Calculated properties

α-cristobalite SiO2(101) with 4.9 single silanols per nm², reaction O-H* + SiMe3(OMe) + H2O → O-SiMe3* + MeOH + H2O (first ligand exchange), 1.63 nm² cell / r²SCAN+rVV10 (remark: this method missed its lab check on barriers) / activation barrier (from the adsorbed state) 1.45 eV / transition-state energy (relative to the separated reactants) -0.12 eV / reverse barrier (from the adsorbed products) 1.44 eV